DFT results

compound, space group, case, functional, atomic volume [Å³/atom]
rhombohedral RbOsF6, "R-3m, No. 166", -, DFT (PBEsol), 16.9
rhombohedral Mg2HgZn2Te5, "R3m, No. 160", at p = 0.5 GPa, PET-OMAD-S (machine-learned potential), 31.0
WMoTaC3, P-6, -, DFT (PBEsol), 10.6
orthorhombic BaSn3Te4, "Cmmm, No. 65", -, PET-MAD-S 1.6 (machine-learned potential), 35.5